First-principles data

r2SCAN gives a Zn atom (bonded to 3 O; 3.77 Å from the defect) at an O vacancy holding one H (charge +1; as H on metal; the missing O was bonded to 4 Zn; nearest metals Zn at 1.9 Å, Zn at 2.0 Å, Zn at 2.1 Å, Zn at 2.1 Å and Zn at 3.5 Å) in amorphous In-Zn-O with In:Zn = 1:5 (remark: such values missed their lab check; a learned potential made the glass) a zinc-67 quadrupolar coupling C_Q of 51.1 MHz and a quadrupolar asymmetry of 0.44.